Simulation summary

[r2SCAN+rVV10] La3O6Y (Ia-3): bulk modulus = 126 GPa
[r2SCAN] α-Ba2F8Zr: bulk modulus = 56 GPa